DFT results

When Sn6Rh3Ca (Cmcm) is calculated with r2SCAN, the DOS(EF) (with SOC) is 0.33 per eV per atom.
We ran r2SCAN on MnPtGe (P-6m2) and found that its DOS(EF) (with SOC) is 0.32 per eV per atom.
We ran r2SCAN on Ir3Zr2Sc2 (R-3m) and found that its DOS(EF) (with SOC) is 0.36 per eV per atom and its E_coh (SOC) is 6.45 eV per atom.
We ran r2SCAN on Ta5V5Ge6 (Amm2) and found that its DOS(EF) (with SOC) is 0.50 per eV per atom.
When Au3Sn2Bi2 (C2/m) is calculated with r2SCAN+rVV10, the DOS(EF) (with SOC) is 0.35 per eV per atom.
When Mo5WTa4 (P4/mmm) is calculated with r2SCAN, the DOS(EF) (with SOC) is 0.45 per eV per atom.
When Sn3InPt4Sr2 (P-4m2) is calculated with r2SCAN, the DOS(EF) (with SOC) is 0.51 per eV per atom.
When Au4Mg7Sr3 (C2/m) is calculated with r2SCAN, the DOS(EF) (with SOC) is 0.52 per eV per atom.